Computed values

## AgMg₂Sc₃ (P4/mmm)
r²SCAN results
net magnetization: 0.023 T
spin polarisation at the Fermi level: -6 %

## AlZnY (Pnma)
r²SCAN results
net magnetization: 0.057 T
spin polarisation at the Fermi level: 21 %